With LAK on r²SCAN geometries, we obtain for a Zn atom (bonded to 4 O; 3.35 Å from the defect) at interstitial H (charge -1; as H on metal; nearest metals Zn at 1.6 Å, Zn at 1.8 Å, Zn at 1.8 Å, Zn at 2.5 Å and Zn at 3.3 Å) in amorphous In-Zn oxide (In:Zn = 1:3) (remark: such values missed their lab check; a learned potential made the glass; usually not the lowest form at this charge) a quadrupole coupling C_Q of ⁶⁷Zn of -17.8 MHz.
Calculations on (CH3)2AlCl adsorbed on unterminated GaAs(110) (undissociated, 0.74 molecules/nm²) with HSE06-D3//r²SCAN+rVV10 (remark: the same calculation in r2SCAN+rVV10 missed its lab check) yield an adsorption energy (against half a free [AlMe2Cl]2 molecule) of -1.11 eV.
Calculations on B2 TlMg (r2SCAN-optimized geometry) with r²SCAN + Boltzmann transport with a constant mean free path (remark: this method missed its lab check; the bands' parts of the mean Hall coefficient nearly cancel, so unequal scattering could change even its sign) yield an apparent carrier density from the size of the mean Hall coefficient at 295 K of 12.4 ×10²² cm⁻³ and a Hall mobility at 295 K per nm of mean free path of 0.572 cm²/(V s).
Calculations on the exchange reaction WOCl4(g) + SiH2I2(g) → WOCl3I(g) + SiH2ClI(g) with ωB97M-V//ωB97X-D3(BJ) yield a Eckart tunneling factor at the highest transition state (100 °C) of 1, a Eckart tunneling factor at the highest transition state (200 °C) of 1, a Eckart tunneling factor at the highest transition state (300 °C) of 1 and a Eckart tunneling factor at the highest transition state (400 °C) of 1.